Computed values

## indium gallium aluminum nitride In2Ga2Al3N7 (R3m)
r2SCAN results
wavenumber of the lowest-lying optical phonon at the Brillouin zone centre (negative if imaginary): 54.30 cm^-1
directionally averaged lattice thermal conductivity κ_L at 300 K: 67.00 W/(m·K)
basal-plane (⊥ c) lattice thermal conductivity at T = 300 K: 86.16 W/(m·K)
directionally averaged lattice thermal conductivity at 300 K without isotope scattering: 70.81 W/(m·K)

## zirconium tungsten nitride Zr2WN3 (P-3m1)
PET-OMat-S (machine-learned potential) results
remark: without LO-TO splitting
maximum zone-center phonon frequency (no LO-TO splitting): 547 cm^-1